Calculated properties

Rb2VF2Br4(101) slab [I4/mmm, tetragonal], film 11.6 angstroms in thickness
functional: HSE03
ionization energy: 6.88 eV

In4AlPSb4 [Cm, monoclinic], neutral antisite aluminum on the indium sublattice (Al_In) (site 4 of 4), 30-atom supercell, elemental reference states
functional: r2SCAN
defect formation energy: -0.08 eV

wolframite-type InTaO4, yttrium on the tantalum site (Y_Ta), 1 out of 4
functional: PBEsol
remark: doubtful: two programs disagree under PBEsol
substitution energy: 4.14 eV

AgAlTe2 [I-42d]
functional: HSE06
lattice constant a: 6.380 Å
lattice constant c: 12.10 Å
density: 5.260 g/cm³
mean distance to the nearest neighbour: 2.675 Å
mean distance from Te to its 4 nearest neighbours: 2.719 Å
experimental value: a = 6.309, c = 11.85 Å (chalcopyrite, 298 K)

Cd3HgZnS5 [P1, triclinic]
functional: r2SCAN
lattice constant a: 4.073 Å
lattice constant b: 5.795 Å
lattice constant c: 10.85 Å

La2Sn5 [P2/m, monoclinic], neutral vacancy on the tin sublattice (V_Sn) (site 2 of 6), La-rich limit, 28-atom supercell
functional: MACE-MPA-0 (machine-learned potential)
defect formation energy: 0.03 eV

YScSb2 [Pmmn], (001) surface, 8.4 Å film
functional: PBEsol
density of states within about 0.2 eV of the Fermi level: 0.257 states/eV per atom

RbCuMnTe2 [Imm2, orthorhombic]
functional: DD-RSH-CAM
calculated widest gap near the Fermi level: 2.951 eV
calculated gap between filled and empty levels: 2.951 eV
largest spin moment on one atom: 4.548 μB

RhNbO4 [P2/c], (010) surface, 11.4 Å film
functional: BEEF-vdW
electron affinity: 6.02 eV

TiTaSi4 [F222, orthorhombic]
functional: vdW-DF2
density of states within about 0.4 eV of the Fermi level: 0.284 states/eV per atom

AgCuTl2Cl6 [I4/mmm, tetragonal]
functional: r2SCAN
density of states within about 0.2 eV of the Fermi level: 0.188 states/eV per atom

Mg4VN4 [P-43m, cubic], carbon on the nitrogen site (C_N), dopant: C, 6.25%
functional: PBEsol
lattice constant a: 4.782 Å
mean distance from the doped site to its 5 nearest neighbours: 2.171 Å
change in volume per atom: 0.332 %

Ti2W2C3(001) slab [C2/m, monoclinic], film 15.4 angstroms in thickness
functional: HSE06
density of states within about 0.2 eV of the Fermi level: 0.299 states/eV per atom

K2NaBi [P63/mmc], (10-10) surface, 4.9 Å film
functional: PBEsol
electron affinity: 1.78 eV

NiCu2 [P-3m1]
functional: LDA
remark: doubtful: it includes the strain energy of another functional's geometry
energy of formation: 0.01 eV/atom

ZrCo4Au [F-43m, cubic], neutral antisite cobalt on the gold sublattice (Co_Au), simulation box of 24 atoms
functional: r2SCAN
mean outward shift of the defect site's first shell of neighbours: -0.029 Å
largest shift of a host atom: 0.041 Å

SnAsSe3 [P63mc, hexagonal], isolated sheet, 2-layer
functional: LDA
density of states within about 0.2 eV of the Fermi level: 0.523 states/eV per atom

CaCu3SiGe3O12 [R-3, rhombohedral]
functional: r²SCAN+rVV10
remark: doubtful
mean electron mass: 5.25 m_e

Ga6P5Sb [Cm, monoclinic]
functional: r2SCAN
energy of formation: -0.30 eV/atom

PtSnSe [Pca21], (100) surface, 6.3 Å film
functional: HSE06
calculated band gap: 0.49 eV

BaMg5Al2 [Immm], Sr substituting for Ba, 12.5% Sr
functional: r²SCAN+SOC
density of states within about 0.4 eV of the Fermi level: 0.390 states/eV per atom

ZrPtSi [P63mc]
functional: HSE06
remark: doubtful: it includes the strain energy of another functional's geometry
energy of formation: -1.23 eV/atom

Ca2RhNi3Sb4 [P-4m2, tetragonal], neutral vacancy on the antimony sublattice (V_Sb) (site 3 of 3), 30-atom supercell, elemental reference states
functional: PBEsol
defect formation energy: 3.10 eV

ThZn4 [I4/mmm], Al substituting for Zn (4-fold site), 1 in 20
functional: r2SCAN
lattice constant a: 4.245 Å
lattice constant c: 10.29 Å
mean distance from the doped site to its 4 nearest neighbours: 2.554 Å
change in volume per atom: 0.309 %

SrPtIn4 [P21/m, monoclinic], neutral native indium interstitial (In_i), 24-atom supercell, elemental reference states
functional: HSE06
remark: doubtful: it includes the strain energy of another functional's geometry
defect formation energy: 2.02 eV

Hf2Zr3BN4 [C2/m, monoclinic]
functional: PET-MAD-S 1.6 (machine-learned potential)
volume: 12.5 Å³/atom

Cu3VS4 [I-42m, tetragonal], neutral vacancy on the copper sublattice (v_Cu) (site 1 of 2), 32-atom supercell, elemental reference states
functional: PET-OMat-S (machine-learned potential)
defect formation energy: 0.75 eV

In3GaAl4N8 [Pm], neutral Al vacancy (site 3 of 4), 32-atom cell
functional: r2SCAN
mean outward shift of the defect site's first shell of neighbours: 0.326 Å
largest shift of a host atom: 0.421 Å

GaAl3As2PBi [Cm, monoclinic]
functional: PET-OMAD-S (machine-learned potential)
volume: 24.2 Å³/atom

WMoSe3Te [P-3m1], Bi substituting for Te, 1 in 8
functional: HSE06+D3(BJ)
remark: doubtful: a hybrid seldom loses a moment, so this one has probably kept a false state from its start
calculated widest gap near the Fermi level: 1.024 eV
calculated gap between filled and empty levels: 0.000 eV
net spin moment of the cell: 0.000 μB
largest spin moment on one atom: 0.000 μB

YSc7N8 [Fm-3m], neutral N vacancy (next to 6 Sc), 32-atom cell, from the pure elements
functional: HSE06
remark: doubtful: it includes the strain energy of another functional's geometry
defect formation energy: 3.74 eV

Ag2CuAl4 [R3m, rhombohedral]
functional: r²SCAN+rVV10
density of states within about 0.4 eV of the Fermi level: 0.314 states/eV per atom